First-principles data

Compound	Symmetry	Case	Functional	Remark	Result
orthorhombic CuAg9(110) surface	Pmmm	film thickness 4.6 Å	HSE12s	-	density of states within about 0.2 eV of the Fermi energy 0.234 states/eV per atom
orthorhombic TiS5	Cmcm	-	MACE-MPA-0+D3(BJ) (machine-learned potential)	without LO-TO splitting	highest Γ-point phonon frequency 526 1/cm
orthorhombic CuAgCs2O4(010) surface	Amm2	film thickness 7.8 Å	DFT-HSE06	-	surface energy per unit area 0.18 J/m²
tetragonal CuTlF3	I4/mcm	neutral vacant copper site, relative to the pure elements, supercell of 30 atoms	PET-MAD-S 1.6 (machine-learned potential)	-	formation enthalpy 2.03 eV
Al5Co4Ru	-	thin (101)-oriented layer, t_film ≈ 11 Å, surface ∥ parent {510}_cubic, outermost Al → Ge	DFT-PBEsol	-	⟨dNN⟩ 2.431 Å; vertical distance between the top and bottom atoms 10.70 Å; first-neighbor distance from a substitutional site to the film's host atoms 2.468 Å
monoclinic ZnMg3O4	Pm	-	DFT-r2SCAN	-	theoretical electronic band gap 3.04 eV
tetragonal AlNi3La2Ge4	P-4m2	-	DFT-PBEsol	-	incompressibility 116 GPa
monoclinic Fe4La4Si3Ge5	Cm	-	SevenNet-0 (machine-learned potential)	-	Voigt–Reuss–Hill shear modulus 27.72 GPa; aggregate Young's modulus Y (VRH) 75.17 GPa; frequency of the highest optical mode at Γ in the computed cell 349.3 1/cm; formation energy referenced to the P21/m phases of LaFeSi2 and LaFeGe2 -7.323 meV per atom; polycrystalline Poisson's ratio ν (Hill average) 0.356; longitudinal acoustic velocity (polycrystalline average) 4.301 km s⁻¹
monoclinic RuTa2Si2	C2/m	-	DFT-HSE06	-	theoretical gap between the highest occupied and lowest unoccupied levels 0.088 eV
orthorhombic Sn2GaInSr3	Imm2	-	DFT-PBEsol	-	density of states within about 0.4 eV of the Fermi energy 0.356 states/eV per atom
kesterite ZnCu2GeS4	-	silver atom occupying a zinc lattice site, substitution level 1/4	DFT-r2SCAN	-	lattice constant a 5.304 Å; lattice parameter c 10.66 Å; doped-site bond distance d_avg, averaged over the 4 nearest neighbours 2.466 Å; atomic volume change ΔΩ/Ω0 1.119 %
cubic Al2V3C	P4132	-	optB86b-vdW	-	density of states within about 0.4 eV of the Fermi energy 0.544 states/eV per atom
orthorhombic AlAgO2	Pna21	phosphorus atom occupying an oxygen lattice site (3-fold site), substitution level 1/16	optPBE-vdW	-	M_tot per cell 0.999 μ_B; maximum site-projected spin moment 0.182 μ_B
cubic PtCs2F6	Fm-3m	-	DFT-PBEsol	-	atomic volume 20.0 Å3/atom
Sr4Hf3ZrO12	P-1	-	DFT-PBEsol	-	theoretical largest eigenvalue gap in the neighborhood of the Fermi level 4.021 eV; theoretical gap between the highest occupied and lowest unoccupied levels 4.021 eV
rhombohedral B5SbAs4(11-20) surface	R3m	film thickness 5.2 Å	DFT-HSE06	-	theoretical electronic band gap 0.00 eV